Calculated properties

At the r2SCAN level, orthorhombic Ir₆Mg₅Ta [Immm, #71] shows a calculated band gap with SOC of 0.00 eV.
According to r2SCAN+rVV10, tetragonal AmCl₆Cs₂ [I4/mmm, #139] has a m(Am) of 5.07 μ_B.